Computed values

HSE06-D3(BJ)//r2SCAN+rVV10 predicts that gaseous In(NMe2)3 (remark: only r2SCAN+rVV10 has a lab check's verdict) has a dimerisation energy (per dimer, negative if bound) of -2.04 eV.
RPBE//r2SCAN+rVV10 predicts that gaseous AlFBr2 (remark: only r2SCAN+rVV10 has a lab check's verdict) has a dimerisation energy (per dimer, negative if bound) of -1.34 eV.
ωB97M-V//r2SCAN+rVV10 gives gaseous Ga(C2H5)3 (remark: only r2SCAN+rVV10 has a lab check's verdict) a dimerisation energy (per dimer, negative if bound) of -0.35 eV.